Calculated properties

gas-phase formation of WO$_{2}$(SiCl$_{3}$)Cl and SiCl$_{4}$ from WO$_{2}$Cl$_{2}$ and Si$_{2}$Cl$_{6}$ by silylation by ωB97X-D3(BJ) -> reaction entropy change ΔS at 298 K and a pressure of 1 bar 4.1 J/(mol K), ZPE contribution to the enthalpy of reaction -0.5 kJ/mol
gas-phase formation of Nb(NH$_{2}$)$_{2}$F$_{3}$ and HF from Nb(NH$_{2}$)F$_{4}$ and NH$_{3}$ by protonolysis by ωB97X-D3(BJ) -> reaction entropy change ΔS at 298 K and a pressure of 1 bar -4.5 J/(mol K), ZPE contribution to the enthalpy of reaction -6.3 kJ/mol